Calculated properties

| Formula | Space group | Method | Result |
|---|---|---|---|
| Au$_2$GaMg$_3$ | P$\bar{3}$m1 | DFT (r2SCAN) | formation energy -0.4 eV/atom |
| F$_7$InSr$_2$ | P2$_1$/c | DFT (r2SCAN) | density 5.04 g/cm³; energy above competing phases -28 meV/atom; cohesive energy 4.92 eV/atom |
| antiperovskite manganese copper nitride | Pm$\bar{3}$m | r2SCAN+DMFT at 600 K with a fixed double counting, paramagnetic, with an assumed rate for phonons | resistivity at 600 K by DMFT 224 μΩ cm; Seebeck coefficient at 600 K by DMFT -1.1 μV/K |
| InS$_3$Si | R$\bar{3}$ | hybrid DFT (HSE06) | calculated band gap 2.2 eV |
| NaCa3MgFeSi4O14 | P1 | r2SCAN+U | largest longitudinal piezoelectric stress coefficient 0.44 C/m²; largest transverse coefficient e31,f of a clamped film 0.75 C/m² |
| Sr2In3 | Fdd2 | G₀W₀@r2SCAN | lifetime of electrons at 2 eV by G0W0 6.3 fs; inelastic mean free path of electrons at 2 eV by G0W0 2.3 nm; inelastic mean free path of electrons at 5 eV by G0W0 0.5 nm; lifetime of holes at 2 eV by G0W0 2.2 fs; inelastic mean free path of holes at 2 eV by G0W0 0.8 nm |
| Se$_4$SrTb$_2$ | Pnma | DFT (r2SCAN) | shear modulus 28 GPa; Young's modulus 72 GPa |
| Cd4TeS3 | Pmn21 | r2SCAN+rVV10 | shear modulus 15 GPa; Young's modulus 41 GPa |
| GaPSZn | R3m | DFT (r2SCAN) | formation energy -0.7 eV/atom |
| MnAl12 | Im-3 | Meep, on r2SCAN | contrast of the mask's dense lines 92.6 %; mask's difference in best focus between two pitches 18.2 nm |
| Bi$_2$CuO$_{12}$Se$_4$ (100) | P2$_1$/c | DFT (r2SCAN) | surface energy 0.4 J/m2 |
| Ho5NiPb3 | P63/mcm | DFT (PBEsol) | bulk modulus 67 GPa |